First-principles data

Crystal  Space group  Theory  Remark  Formation energy [eV per atom]
N$_{6}$Ti$_{5}$Zr  C2/m  vdW-DF-C09  doubtful: it includes the strain energy of another functional's geometry  -2.22
AgAu$_{2}$CuSn$_{2}$  Cmcm  LAK  doubtful: it includes the strain energy of another functional's geometry  0.04